Calculated properties

DFT-r2SCAN gives interstitial H near the SiO2/Si0.75Ge0.25(001) interface, with Si0.75Ge0.25 strained to match Si (site 6.8 Å into the Si0.75Ge0.25 layer from interface 2, +1 charge state bonded to 1 Ge + 1 Si, -1 charge state bonded to 1 Si) (remark: one site in one model; its depth differs with its charge; the same calculation in HSE06 missed its lab check) an effective U for charge state 0 of -0.40 eV.

DFT-HSE06 predicts that N on O's site in amorphous In-Ga-Zn oxide (In:Ga:Zn = 4:1:1) (at an O site originally bonded to Ga at 1.98 Å, Zn at 2.05 Å, In at 2.11 Å, In at 2.21 Å) (remark: a learned potential made the glass; not checked against measurements, and a related check on crystals missed; a single hole may be bound too weakly; one site in one model; may include the glass's own relaxation; includes a lasting rearrangement of the glass) has a correlation energy U of -0.93 eV.

DFT-r2SCAN predicts that interstitial hydrogen near the Si(001)/SiO2 interface (model 2) (bonded to 2 Si (charge +1) or 1 Si (charge -1), 7.3 Å into Si from interface 1) (remark: one site in one model; its depth differs with its charge; the same calculation in HSE06 missed its lab check) has an effective U for charge state 0 of -0.13 eV.

HSE06 (relaxed in HSE06) gives interstitial O in amorphous In-Zn oxide (In:Zn = 1:2) (at a site where it rests at charge 0 as a peroxide ion, with O bonded to Zn at 1.94 Å, In at 2.29 Å, In at 2.55 Å, and O bonded to Zn at 1.99 Å, In at 2.18 Å) (remark: a learned potential made the glass; not checked against measurements, and a related check on crystals missed; one site in one model) a correlation energy U of -0.50 eV.

DFT-r2SCAN gives Si on C's site near the interface of SiO2 on 4H-SiC(11-20) (2.0 Å into the 4H-SiC from interface 2, at a site bonded to 4 Si) (remark: one site in one model; includes a wider rearrangement of the stack; not converged with the cell's size; its depth differs with its charge; the same calculation in HSE06 missed its lab check) an effective U for charge state +1 of -0.78 eV.

DFT-HSE06 predicts that interstitial O in non-crystalline InGaZnO4 (at a site where it rests at charge 0 as a peroxide ion, with O bonded to Ga at 1.86 Å, and O bonded to Zn at 2.01 Å, In at 2.15 Å) (remark: a learned potential made the glass; not checked against measurements, and a related check on crystals missed; a single hole may be bound too weakly; one site in one model) has a correlation energy U of -0.87 eV.

HSE06 (relaxed in HSE06) gives an O2_i molecule in a-In-Ga-Zn-O at an In:Ga:Zn atomic ratio of 1:3:6 (void-adjacent site whose q = 0 configuration is triplet O2 with neither O metal-bound) (remark: a learned potential made the glass; not checked against measurements, and a related check on crystals missed; one site in one model; includes a lasting rearrangement of the glass) a correlation energy U of 0.21 eV.

DFT-HSE06 predicts that N on O's site in amorphous In-Ga oxide (In:Ga = 1:1) (at an O site originally bonded to Ga at 1.83 Å, In at 2.09 Å, In at 2.10 Å) (remark: a learned potential made the glass; not checked against measurements, and a related check on crystals missed; a single hole may be bound too weakly; one site in one model; includes a lasting rearrangement of the glass) has a correlation energy U of 1.51 eV.

DFT-r2SCAN gives O interstitial in amorphous Ga-Zn-O (Ga:Zn = 2:1) (site whose q = 0 relaxed structure is a peroxide, cation distances 1.86 Å (Ga) and 1.92 Å (Ga) for one O, 2.04 Å (Ga) and 2.11 Å (Zn) for the other) (remark: a learned potential made the glass; not checked against measurements, and a related check on crystals missed; a single hole may be bound too weakly; one site in one model; a lower form of another sort isn't counted; the holes would rather be in the valence band) a correlation energy U of -0.16 eV.

DFT-HSE06 predicts that the N_O defect in a-In-Ga-O (In/Ga = 3/1) (oxygen site, original nearest neighbors: Ga 1.91 Å, In 2.20 Å, In 2.21 Å, In 2.33 Å) (remark: a learned potential made the glass; not checked against measurements, and a related check on crystals missed; a single hole may be bound too weakly; one site in one model) has a correlation energy U of -1.33 eV.

HISS gives H interstitial near the amorphous HfO2/amorphous SiO2 interface (3.8 Å from interface 1 in a-HfO2, bonded to 1 O for q = +1 and to 3 Hf for q = -1) (remark: one site in one model; the same calculation in HSE06 missed its lab check) an effective U for charge state 0 of -4.19 eV.

DD-PBE0 predicts that the O2 interstitial in amorphous In2O3 (at a site beside a void where it rests at charge 0 as a triplet O2 molecule, with O bonded to In at 2.62 Å, In at 2.64 Å, and O bonded to no metal) (remark: a learned potential made the glass; not checked against measurements, and a related check on crystals missed; one site in one model) has a correlation energy U of 0.45 eV.

HISS predicts that a Ga vacancy near the interface of Al2O3 on GaN(0001) (1.6 Å into the GaN from interface 2, the N face, (000-1), of GaN against Al2O3, at a site bonded to 4 N) (remark: one site in one model; the same calculation in HSE06 missed its lab check) has an effective U for charge state -1 of 0.67 eV.

DFT-r2SCAN gives interstitial O near the interface of amorphous SiO2 on amorphous InGaZnO4 (3.0 Å into the amorphous InGaZnO4 from interface 2, bonded to 1 In + 1 O at charge +1, bonded to 3 In at charge -2) (remark: one site in one model; includes a wider rearrangement of the stack; not converged with the cell's size; its depth differs with its charge; the same calculation in HSE06 missed its lab check) an effective U for charge state -1 of -1.33 eV.

TASK gives an O vacancy near the interface of amorphous Al2O3 on amorphous SiO2 (0.5 Å into the amorphous Al2O3 from interface 2, at a site bonded to 3 Al) (remark: one site in one model; includes a wider rearrangement of the stack; not converged with the cell's size; a lower structure may be missing; the same calculation in HSE06 missed its lab check) an effective U for charge state +1 of -1.41 eV.

HISS predicts that a Si dangling bond (backed by three Si) near the interface of Al-doped HfO2/SiO2 on Si(001) (0.7 Å into the Si from interface 4, the lower (001) face of Si against SiO2) (remark: one site in one model; the same calculation in HSE06 failed its lab check) has an effective U for charge state 0 of 1.13 eV.